Simulation summary

With PBE0-D3(BJ)//ωB97X-D3(BJ), we obtain for the gas-phase ligand-exchange reaction Rh(acac)(1,5-cod) + SiCl4 → Rh(1,5-cod)Cl + SiCl3OC(CH3)(CHC(CH3)(O)) (acac: acetylacetonate, cod: 1,5-cyclooctadiene) (remark: not checked against measurements) a TS enthalpy at 298 K relative to separated reactants (singlet pathway, step 1 of 2) of 45.4 kJ mol⁻¹.
Calculations on the gas-phase ligand exchange Si(OCH3)4 + SiH3N(CH3)2 → Si(N(CH3)2)(OCH3)3 + SiH3OCH3 with PBE0-D3(BJ)//ωB97X-D3(BJ) (remark: not checked against measurements) yield a TS enthalpy at 298 K relative to separated reactants (singlet pathway, step 2 of 2) of 27.9 kJ mol⁻¹.
Calculations on the gas-phase protolysis Ru(CH3)Cp(CO)2 + HBr → RuCpBr(CO)2 + CH4 with PW6B95-D3(BJ)//ωB97X-D3(BJ) (remark: the same calculation in ωB97M-V missed its lab check on activation energies) yield a TS enthalpy at 298 K relative to separated reactants (singlet pathway, step 2 of 2) of 37.8 kJ mol⁻¹.
With r²SCAN-D4//ωB97X-D3(BJ), we obtain for the vapor-phase ligand metathesis of Rh(CH2CHCH2)3 with TiCl4 giving Rh(CH2CHCH2)2Cl and Ti(CH2CHCH2)Cl3 (remark: not checked against measurements; part of the path wasn't followed, so the barrier may be higher; a lower saddle may exist) a TS enthalpy at 298 K relative to separated reactants (singlet pathway, step 2 of 2) of 62.1 kJ mol⁻¹.
With ωB97M-V//ωB97X-D3(BJ), we obtain for the vapor-phase ligand metathesis of SnCl2 with BBr3 giving SnBrCl and BBr2Cl (remark: not checked against measurements) a TS enthalpy at 298 K relative to separated reactants (singlet pathway, step 2 of 2) of -31.1 kJ mol⁻¹.
Calculations on the gas-phase ligand exchange PtH2(CH3)Cp + AlH3 → PtH3Cp + AlH2(CH3) with ωB97M-V//ωB97X-D3(BJ) (remark: not checked against measurements; one step's saddle wasn't found in DFT) yield a TS enthalpy at 298 K relative to separated reactants (singlet pathway, step 1 of 2) of 30.8 kJ mol⁻¹.
Calculations on the gas-phase ligand exchange Rh(acac)(cod) + AlCl3 → Rh(cod)Cl + Al(acac)Cl2 (acac: acetylacetonate, cod: 1,5-cyclooctadiene) with PW6B95-D3(BJ)//ωB97X-D3(BJ) (remark: not checked against measurements; a lower saddle may exist; a far lower saddle may exist) yield a TS enthalpy at 298 K relative to separated reactants (singlet pathway, step 1 of 2) of -44.7 kJ mol⁻¹.
Calculations on the gas-phase protolysis Ru(C2H5)Cp(CO)2 + HBr → RuCpBr(CO)2 + C2H6 with PBE0-D3(BJ)//ωB97X-D3(BJ) (remark: the same calculation in ωB97M-V missed its lab check on activation energies) yield a TS enthalpy at 298 K relative to separated reactants (singlet pathway, step 1 of 2) of 55.0 kJ mol⁻¹.